Simulation summary

r²SCAN predicts that Sb substituting for Ge (next to 3 In) in Ba3In2Ge4 (space group C2/m) (1 in 12) has a cell parameter a of 13.37 Å, a lattice constant b of 4.517 Å, a length of lattice vector c of 9.478 Å, a mean distance between the dopant and its 3 nearest neighbours of 2.983 Å and a change in average atomic volume of 1.583 %. r2SCAN+rVV10 gives rhombohedral SrTl2S2 (strontium thallium sulfide) (space group R-3m, no. 166) a cell parameter a of 4.222 Å, a length of lattice vector c of 28.20 Å, a density of 6.416 g/cm³, a mean distance to the closest neighbouring atom of 2.953 Å and an avg. distance from Sr to its 6 NNs of 2.982 Å. r²SCAN predicts that tetragonal Hf-Nb-In compound HfNbIn (space group I4mm, no. 107) has a cell parameter a of 3.566 Å, a length of lattice vector c of 9.638 Å, a density of 10.47 g/cm³, a mean distance to the closest neighbouring atom of 2.959 Å and a smallest interatomic separation of 2.954 Å. r²SCAN gives Zr at the Ta position in tetragonal TaWN (tantalum tungsten nitride) (space group P4/nmm, no. 129) (sublattice concentration 1/8) a cell parameter a of 3.096 Å, a length of lattice vector c of 7.848 Å, a mean distance between the dopant and its 5 nearest neighbours of 2.259 Å and a change in average atomic volume of 0.946 %. GGA-PBEsol predicts that Fe at the Mo position in tetragonal La2MoO6 (lanthanum molybdenum oxide) (space group I41/acd, no. 142) (sublattice concentration 1/4) has a cell parameter a of 5.756 Å, a length of lattice vector c of 31.50 Å, a mean distance between the dopant and its 4 nearest neighbours of 1.668 Å and a change in average atomic volume of -0.629 %. HSE gives Te substituting for Br in CuGaBr4 (space group I-4) (1 in 20) a cell parameter a of 6.097 Å, a length of lattice vector c of 10.61 Å, a mean distance between the dopant and its 2 nearest neighbours of 2.515 Å and a change in average atomic volume of 0.910 %. GGA-PBEsol predicts that rhombohedral ordered Sn0.25Ge0.75S0.5Se0.5 (space group R3m, no. 160) has a cell parameter a of 3.905 Å and a length of lattice vector c of 39.38 Å. r²SCAN predicts that F at the O position (next to 1 Cd and 3 Zn) in orthorhombic CdZn5O6 (cadmium zinc oxide) (space group C222, no. 21) (sublattice concentration 1/12) has a cell parameter a of 4.671 Å, a lattice constant b of 13.98 Å, a length of lattice vector c of 4.673 Å, a mean distance between the dopant and its 4 nearest neighbours of 2.200 Å and a change in average atomic volume of 2.108 %. r²SCAN predicts that Zr at the Hf position in tetragonal HfNi2Si2 (hafnium nickel silicide) (space group P4/nmm, no. 129) (sublattice concentration 1/8) has a cell parameter a of 3.702 Å, a length of lattice vector c of 9.718 Å, a mean distance between the dopant and its 16 nearest neighbours of 2.954 Å and a change in average atomic volume of 0.191 %. r²SCAN gives rhombohedral KNa2Au3As2 (potassium sodium gold arsenide) (space group R-3m, no. 166) a cell parameter a of 5.827 Å and a length of lattice vector c of 19.60 Å. r²SCAN gives Si at the Al position (next to 4 Al and 8 Ta) in orthorhombic Ta-Al compound Ta5Al3 (space group Cmmm, no. 65) (sublattice concentration 1/12) a cell parameter a of 8.494 Å, a lattice constant b of 8.735 Å, a length of lattice vector c of 3.649 Å, a mean distance between the dopant and its 12 nearest neighbours of 2.874 Å and a change in average atomic volume of -0.522 %. r²SCAN gives Ga substituting for B in RuB2 (space group Pmmn) (25% Ga) a cell parameter a of 2.931 Å, a lattice constant b of 5.127 Å, a length of lattice vector c of 4.246 Å and a change in average atomic volume of 18.11 %. r2SCAN+D3(BJ) predicts that Ta2W2SSe7 (space group P3m1) has a cell parameter a of 3.356 Å and a length of lattice vector c of 25.79 Å. r²SCAN predicts that tetragonal LaCu2O4 (lanthanum copper oxide) (space group I41/a, no. 88) has a cell parameter a of 5.877 Å and a length of lattice vector c of 9.738 Å. r²SCAN gives Sb at the Ge position (site 2 of 8) in monoclinic Co3Ni5Ge8 (cobalt nickel germanide) (space group Pm, no. 6) (sublattice concentration 1/16) a cell parameter a of 7.934 Å, a lattice constant b of 3.402 Å, a length of lattice vector c of 7.935 Å, a mean distance between the dopant and its 8 nearest neighbours of 2.606 Å and a change in average atomic volume of 1.603 %. r²SCAN predicts that Zn substituting for In (site 3 of 7) in In7N3P3As (space group Cm) (1 in 14) has a cell parameter a of 12.95 Å, a lattice constant b of 3.805 Å, a length of lattice vector c of 11.82 Å, a mean dopant–nearest-neighbour distance of 1.999 Å and a change in average atomic volume of -2.105 %. In the lab, FeN (F-43m) shows a = 4.33 Å (γ″, zincblende). r²SCAN gives zinc-blende FeN (space group F-43m) a cell parameter a of 4.208 Å, a density of 6.227 g/cm³, a mean distance to the closest neighbouring atom of 1.822 Å and an avg. distance from Fe to its 4 NNs of 1.822 Å. r²SCAN gives monoclinic ordered Hf3.5Ti0.5C3N (space group Cm, no. 8) a cell parameter a of 21.20 Å, a lattice constant b of 3.245 Å and a length of lattice vector c of 5.618 Å. r²SCAN gives cubic palladium ditelluride (space group Pa-3, no. 205) a cell parameter a of 6.653 Å. r²SCAN predicts that YCo2Zn (space group R3m) has a cell parameter a of 4.029 Å and a length of lattice vector c of 14.64 Å. GGA-PBEsol gives Fe substituting for Pd in Co3PdNi6 (space group P21/m) (1 in 4) a cell parameter a of 7.831 Å, a lattice constant b of 3.488 Å, a length of lattice vector c of 7.890 Å, a mean distance between the dopant and its 12 nearest neighbours of 2.508 Å and a change in average atomic volume of -0.834 %. r²SCAN predicts that Zn at the Ga position in orthorhombic Al2GaB2N5 (space group Imm2, no. 44) (sublattice concentration 1/5) has a cell parameter a of 2.851 Å, a lattice constant b of 14.26 Å, a length of lattice vector c of 4.240 Å, a mean distance between the dopant and its 4 nearest neighbours of 1.975 Å and a change in average atomic volume of -0.075 %. r²SCAN predicts that Cd at the Ag position (next to 6 Ag and 6 Pd) in tetragonal Pd-Ag compound Pd4Ag5 (space group I4/mmm, no. 139) (sublattice concentration 1/15) has a cell parameter a of 8.524 Å, a length of lattice vector c of 4.014 Å, a mean distance between the dopant and its 12 nearest neighbours of 2.851 Å and a change in average atomic volume of 0.412 %. r²SCAN predicts that PdAg2 (space group I4/mmm) has a cell parameter a of 2.875 Å, a length of lattice vector c of 11.90 Å, a density of 10.88 g/cm³, a mean distance to the closest neighbouring atom of 2.814 Å and a smallest interatomic separation of 2.814 Å. r²SCAN predicts that Sn at the Ta position in D022 Pd3Ta (space group I4/mmm, no. 139) (x_Sn = 20%) has a cell parameter a of 3.925 Å, a length of lattice vector c of 7.968 Å, a mean distance between the dopant and its 12 nearest neighbours of 2.828 Å and a change in average atomic volume of 1.099 %. r²SCAN predicts that monoclinic Sn4Si3Ge5 (space group Cm, no. 8) has a cell parameter a of 21.71 Å, a lattice constant b of 4.161 Å, a length of lattice vector c of 6.872 Å and a β (conventional cell) of 90.09 degrees. r²SCAN gives F at the O position in hexagonal Hf3O (hafnium oxide) (space group P6322, no. 182) (sublattice concentration 1/6) a cell parameter a of 5.595 Å, a length of lattice vector c of 5.102 Å, a mean distance between the dopant and its 6 nearest neighbours of 2.331 Å and a change in average atomic volume of 0.936 %. Experimentally, In2O3 (R-3c) has a = 5.487, c = 14.51 Å (α, corundum) and a density of 7.311 g/cm³ (hexagonal). HSE gives corundum-type In2O3 (space group R-3c) a cell parameter a of 5.500 Å, a length of lattice vector c of 14.59 Å, a density of 7.239 g/cm³, a mean distance to the closest neighbouring atom of 2.128 Å and a smallest interatomic separation of 2.128 Å. r²SCAN gives Ag substituting for Cu in IrCu2Al4 (space group Cmmm) (25% Ag) a cell parameter a of 6.145 Å, a lattice constant b of 8.164 Å, a length of lattice vector c of 4.130 Å, a mean distance between the dopant and its 12 nearest neighbours of 2.743 Å and a change in average atomic volume of 3.325 %. r²SCAN gives Mn at the Co position (site 1 of 2) in tetragonal Co3NiSi8 (cobalt nickel silicide) (space group P4/mmm, no. 123) (sublattice concentration 1/12) a cell parameter a of 3.765 Å, a length of lattice vector c of 10.69 Å, a mean distance between the dopant and its 8 nearest neighbours of 2.309 Å and a change in average atomic volume of 0.417 %. r²SCAN gives Ga at the Sn position in orthorhombic Ba-In-Sn compound Ba5In2Sn (space group Fmmm, no. 69) (sublattice concentration 1/4) a cell parameter a of 12.64 Å, a lattice constant b of 12.79 Å, a length of lattice vector c of 17.53 Å, a mean distance between the dopant and its 8 nearest neighbours of 3.696 Å and a change in average atomic volume of -0.396 %. rVV10 predicts that Pb at the Se position (site 2 of 2) in orthorhombic selenium dioxide (space group Pmc21, no. 26) (x_Pb = 12.5%) has a cell parameter a of 5.323 Å, a lattice constant b of 4.046 Å, a length of lattice vector c of 8.584 Å, a mean distance between the dopant and its 3 nearest neighbours of 2.181 Å and a change in average atomic volume of 4.840 %.